Compound; Symmetry; Case; Method; Remark; Result
AlNbO₄ (aluminum niobate); No. 18; -1% biaxial strain in the (100) plane; SevenNet-l3i5 (machine-learned potential); -; "strain energy E_s 1.982 meV/atom; half-trace of the in-plane stress tensor (compression negative) -3.022 GPa"
Cu₂CdSiS₂Te₂; No. 5; -; HSE12; -; calculated E_gap 1.9 eV
YCuNiGe₂; No. 119; -; PBEsol+SOC; -; electronic density of states near the Fermi level (within about 0.2 eV) 0.387 states/eV per atom
In₅GaP₆; No. 156; -; PET-OMat-S (machine-learned potential); -; "arithmetic mean of the Voigt and Reuss shear moduli 32.76 GPa; Young's modulus (Voigt–Reuss–Hill average) 83.11 GPa; stiffness matrix element C11 105.4 GPa; stiffness matrix element C12 42.19 GPa; stiffness matrix element C13 29.37 GPa; stiffness matrix element C33 126.3 GPa"
Pd₅ZnAl₂; No. 65; -; PBEsol; -; "589 nm reflectivity 60.58 %; index of refraction at 589 nm 2.938; k at 589 nm 3.782; index of refraction at 193 nm 1.597; k at 193 nm 1.601"
ordered Sr₀.₅Ca₀.₅Pt₃Al₂; No. 191; -; HSE06; doubtful; electronic density of states near the Fermi level (within about 0.4 eV) 0.209 states/eV per atom
RbKMoCl₄Br₂; No. 5; +2.4% uniaxial strain along [001], other dimensions held; r2SCAN; -; "largest local magnetic moment (spin contribution) 1.504 Bohr magnetons; strain energy E_s 1.137 meV/atom; uniaxial stress (tension positive) 0.501 GPa"
C26H18N4Ni; Cmc21; at 1.5 GPa; LDA; -; hole effective mass (harmonic mean over directions) 2.701 m_e
C₁₄H₈Hg₂I₄S₆; No. 2; +2.25% biaxial strain in the (001) plane, other dimensions held; optB88-vdW; -; calculated E_gap 1.9 eV
BaRuO₃ (barium ruthenate); No. 11; on the lattice of SrRuO3; MACE-MPA-0 (machine-learned potential); -; "arithmetic mean of the Voigt and Reuss shear moduli 49.02 GPa; Young's modulus (Voigt–Reuss–Hill average) 134.5 GPa; polycrystalline Poisson's ratio ν (Hill average) 0.372; longitudinal wave speed c_L in a polycrystal 5.859 km s⁻¹; polycrystalline shear wave velocity 2.644 km s⁻¹; Debye temperature derived from elastic moduli 372.2 K"
CuNb; No. 221; -; PBEsol; -; heat of formation 0.2 eV/atom
hcp tantalum; No. 194; -; PBEsol; -; "electronic density of states near the Fermi level (within about 0.2 eV) 1.244 states/eV per atom; Fermi-surface average of v_F 5.010 10⁵ m/s; ΔE relative to Pm-3n 251.3 meV/atom"
La5CoSn; P4/mmm; -; r2SCAN; -; heat of formation -0.3 eV/atom
RuWMoO8; Cm; +1.5% biaxial strain in the (100) plane, other dimensions held; PBEsol; -; "electronic density of states near the Fermi level (within about 0.4 eV) 0.245 states/eV per atom; half-trace of the in-plane stress tensor (compression negative) 7.443 GPa"
BiTe; F-43m; -; HSE12; -; calculated E_gap 0.0 eV
Tl₂PbZn₂S₄; No. 12; -; HSE06; -; calculated minimum direct band gap 2.192 eV
SiSeO; No. 144; -; r2SCAN; -; effective mass of electrons 0.48 m_e
CuHgTlTe₃; No. 8; -; MACE-MPA-0 (machine-learned potential); -; mean atomic volume 34 Å³/atom
SiCl₄ (silicon tetrachloride); No. 217; at 1.5 GPa; r²SCAN+rVV10; -; mean atomic volume 27 Å³/atom
MgGaAlSe₂TeS; No. 1; P1 order with 67% unlike pairs; r2SCAN; -; calculated E_gap 2.4 eV
CaCoZn₃; No. 221; at 15 GPa; r2SCAN; -; electronic density of states near the Fermi level (within about 0.2 eV) 0.353 states/eV per atom
Pt₂Au; No. 227; on the lattice of Pt2Cu; SCAN+rVV10; -; electronic density of states near the Fermi level (within about 0.2 eV) 0.494 states/eV per atom
RbLi₂CrO₄; No. 121; spins ferromagnetic; LDA+U; -; net magnetic moment μ 0.1 μB per atom
SrLaVO4; Cmmm; -; r2SCAN; -; heat of formation -3.2 eV/atom
Ca₂Ni₆Cu₃Ag; No. 44; +0.75% uniaxial strain along [001]; r2SCAN; -; mean atomic volume 14 Å³/atom
NpIn₃; No. 221; -; r2SCAN; -; mean atomic volume 25 Å³/atom
Sc₂Fe₂Ge₃; No. 63; -; HSE06; -; net magnetic moment μ 0.8 μB per atom
La₄Al₃Cd; No. 12; -; r2SCAN; -; heat of formation -0.4 eV/atom
La₄NbAs₂Te; No. 10; on the lattice of La4SbAs2Te; PBEsol; -; bulk modulus B 51 GPa
delafossite silver indium oxide; No. 166; -1% biaxial strain in the (11-20) plane; PBEsol; doubtful: the gap is so narrow that the bands may be inverted; effective mass of electrons 0.31 m_e
Mn₂PtIn₃; No. 123; -; r2SCAN; -; "electronic density of states near the Fermi level (within about 0.2 eV) 0.519 states/eV per atom; spin polarization near the Fermi level -38.22 %; largest local magnetic moment (spin contribution) 3.746 Bohr magnetons"
CaNiO₂; No. 123; -; LDA (VWN); -; "electronic density of states near the Fermi level (within about 0.2 eV) 0.687 states/eV per atom; Fermi-surface average of v_F 2.313 10⁵ m/s; spin polarization near the Fermi level -49.42 %; largest local magnetic moment (spin contribution) 0.358 Bohr magnetons"